Computed values

* Zn3Ta2O8 [C2/c]: r2SCAN meta-GGA density 7.16 g/cm³, energy above competing phases -1 meV/atom, cohesive energy 5.75 eV/atom
* Zr4CuGe [P4/mcc], (332) surface: r2SCAN meta-GGA surface energy 1.86 J/m2